| Compound | Case | Functional | Computed gap between the filled and empty levels at Γ (in a periodic sheet of 72 atoms) [eV] |
|---|---|---|---|
| one molecule of H2S on a suspended single-layer h-BN nanosheet with a V6 pore (one hexagon removed) whose 6 edge atoms are each decorated with one H | physisorbed configuration | r2SCAN+rVV10 | 4.94 |